alpha-MnMoO4, neutral O-site vacancy by r2SCAN => ΔM_tot per vacancy 0.00 μB
Li4Mn3Ti5O16 (No. 8), neutral O-site vacancy by r2SCAN+U => ΔM_tot per vacancy 0.00 μB
MnRuGe (No. 189), neutral Mn-site vacancy by r2SCAN => ΔM_tot per vacancy -5.07 μB
ordered Hf0.5Zr0.5N (No. 166), neutral N-site vacancy by r2SCAN => ΔM_tot per vacancy 0.00 μB
pyrochlore iridate Y2Ir2O7, neutral O-site vacancy by r2SCAN => ΔM_tot per vacancy 0.11 μB
Tl6PbI8 (No. 225), neutral I-site vacancy by r2SCAN+rVV10 => ΔM_tot per vacancy 1 μB
Y4Co4Ga (No. 12), neutral Y-site vacancy by r2SCAN => ΔM_tot per vacancy -0.21 μB
NiVO4 (No. 63), neutral O-site vacancy by r2SCAN+U => ΔM_tot per vacancy 2 μB
DyFe6Ge6 (No. 63), neutral Fe-site vacancy by r2SCAN (remark: 4f moments left out) => ΔM_tot per vacancy 3.08 μB
Al3O3N (No. 166), neutral Al-site vacancy by r2SCAN => ΔM_tot per vacancy 2.68 μB
BaMg2Sb2 (No. 164), neutral Mg-site vacancy by r2SCAN+rVV10 => ΔM_tot per vacancy 1.21 μB
Ag2ZnGeTeS3 (No. 8), neutral Zn-site vacancy by r2SCAN+rVV10 => ΔM_tot per vacancy 0.00 μB
HfTi2C2 (No. 166), neutral C-site vacancy by r2SCAN => ΔM_tot per vacancy 2.67 μB
cubic perovskite SrFeO3 (No. 221), neutral O-site vacancy by r2SCAN+U => ΔM_tot per vacancy 1.95 μB
Ag2ZnSnTe4 (No. 82), neutral Zn-site vacancy by r2SCAN+rVV10 => ΔM_tot per vacancy 0.00 μB
CeHf7O16 (P-1), neutral Ce vacancy by r2SCAN => ΔM_tot per vacancy 0.00 μB
MgIn2Te4 (No. 82), neutral In-site vacancy by r2SCAN => ΔM_tot per vacancy 1 μB
Cd4GeSe6 (No. 9), neutral Cd-site vacancy by r2SCAN+rVV10 => ΔM_tot per vacancy 0.00 μB
Bi25VO40 (No. 5), neutral Bi-site vacancy by r2SCAN => ΔM_tot per vacancy 0.00 μB
B1 BaSe, neutral Se-site vacancy by r2SCAN+rVV10 => ΔM_tot per vacancy 0.96 μB
Dy3HfN4 (Cmmm), neutral N vacancy by r2SCAN (remark: 4f moments left out) => ΔM_tot per vacancy 0.00 μB
Sr4Ir6O19 (No. 197), neutral O-site vacancy by PBEsol => ΔM_tot per vacancy 0.00 μB
TmCuAgIn (No. 216), neutral Cu-site vacancy by r2SCAN (remark: 4f moments left out) => ΔM_tot per vacancy 0.00 μB
Cu2CdTiSeS3 (Cm), neutral Cu vacancy by r2SCAN => ΔM_tot per vacancy 0.00 μB
LiSiF5 (No. 2), neutral Si-site vacancy by r2SCAN+rVV10 => ΔM_tot per vacancy 0.00 μB
YAlC (No. 63), neutral Al-site vacancy by r2SCAN+rVV10 => ΔM_tot per vacancy 0.00 μB
MnSiO3 (No. 14), neutral O-site vacancy by r2SCAN+U => ΔM_tot per vacancy 0.00 μB
Zn2Co3O8 (No. 186), neutral O-site vacancy by r2SCAN => ΔM_tot per vacancy 0.00 μB
NiIrO4 (No. 65), neutral O-site vacancy by r2SCAN => ΔM_tot per vacancy 1.89 μB
Zr3AlN (No. 63), neutral N-site vacancy by r2SCAN => ΔM_tot per vacancy 0.00 μB
Ni2FeO4 (No. 227), neutral O-site vacancy by r2SCAN => ΔM_tot per vacancy -2 μB
SrGa2As2 (No. 10), neutral Ga-site vacancy by r2SCAN => ΔM_tot per vacancy 0.00 μB